Simulation summary

Calculations on Ga3NAs2 (Imm2) with DFT (PBEsol) yield a N(E) within ~0.2 eV of E_F of 0.039 states/eV per atom.